Simulation summary

At the DFT (PBE) level, a Zn2MgO3(010) slab (Imm2) (14.7 Å thick film) shows an IP of 6.12 eV.

At the EDIP (force field) level, a neutral Si vacancy (site 3 of 4) in Si (C2/m) (48-atom cell, from the pure elements) shows a defect formation enthalpy ΔH_f of 2.16 eV.

According to HSE06@PBE, a two-dimensional (2D) nanosheet of GeP has a calculated energy band gap of 2.36 eV.

At the PET-OMat-S+D3(BJ) (machine-learned potential) level, Al3Tl3P3Sb2As (P31m) shows a V/N of 27.1 Å^3/atom.